formula & system & functional & vacuum work function [eV] & observed \\
\hline
bcc vanadium (111) & 12.0 Å film & DFT-r2SCAN & 3.8 & V (Im-3m): work function = 4.44 eV (contact potential) \\
molybdenum disilicide & (101)-oriented film, about 12 Å thick, with Al for the outermost Si & PBEsol+SOC & 4.4 & - \\